With r2SCAN, we obtain for K3Pd2H4 (space group Cmcm) a maximum ρλ over the transport axes of 59.8 ×10⁻¹⁶ Ω m².

With r2SCAN, we obtain for Ga$_{2}$Ni$_{8}$Sb (space group C2/m) a ΔH$_{f}$ of -0.18 eV/atom.

With r2SCAN, we obtain for CaTl$_{2}$P$_{4}$O$_{12}$ (space group I$\bar{4}$) a calculated smallest valence-to-conduction band separation at the same k-point of 5.22 eV and a calculated band-gap energy (incl. SOC) of 4.50 eV.

Calculations on VY$_{3}$O$_{7}$ (space group C222$_{1}$) with r2SCAN yield a hole effective mass along a of 1.0 m_0, a hole effective mass along the c axis of 2.9 m_0 and a hole effective mass along b of 3.0 m_0.

With r2SCAN, we obtain for Ni$_{2}$Mg$_{5}$Y$_{4}$ (space group P2/m) an average volume per atom of 24.4 Å^3/atom.

Calculations on Na2ScInBr6 (space group R3) with r2SCAN+rVV10 yield an avg. Bader charge (Na) of 0.88 e, an avg. Bader charge (Sc) of 1.93 e, an avg. Bader charge (In) of 0.75 e and an avg. Bader charge (Br) of -0.74 e.

With r2SCAN, we obtain for BaRhPt (space group Imma) a CIELAB lightness L* of 78, a CIE 1976 a* coordinate of 1, a b* value of 9 and a chroma in the CIE L*a*b* colour space of 9.

Calculations on GaCuMn (space group P$\bar{6}$2m) with r2SCAN yield an avg. Bader charge (Mn) of 0.62 e, an avg. Bader charge (Cu) of -0.49 e and an avg. Bader charge (Ga) of -0.12 e.

Calculations on RhCoY$_{2}$ (space group P4/mmm) with r2SCAN yield an avg. Bader charge (Y) of 1.52 e, an avg. Bader charge (Co) of -1.23 e and an avg. Bader charge (Rh) of -1.82 e.

With r2SCAN shifted to the HSE06 gap, we obtain for CsC$_{2}$N$_{5}$ (space group C2/c) a static refractive index n(0) of 1.69, a clamped-ion dielectric permittivity ε(∞) of 2.85, a n(589 nm) of 1.72, a birefringence in the long-wavelength limit of 0.435, a refractive-index anisotropy at 589 nm of 0.475 and a constringence of 33.

Calculations on In2Sn2Te5 (space group C2/m) with r2SCAN+rVV10 yield a main component V$_{zz}$ of the EFG tensor at In of -8.70 ×10²¹ V/m², an In-site field-gradient asymmetry parameter of 0.16, an absolute value of the nuclear quadrupole coupling constant of indium of 162 MHz, a maximum indium nuclear quadrupole resonance (NQR) frequency of 27.0 MHz, a main component V$_{zz}$ of the EFG tensor at Sn of 2.42 ×10²¹ V/m² and a Sn-site field-gradient asymmetry parameter of 0.34.

Calculations on Sr2Rh4Sb3 (space group Cmce) with r2SCAN yield a DOS(E$_{F}$) of 0.62 per eV per atom.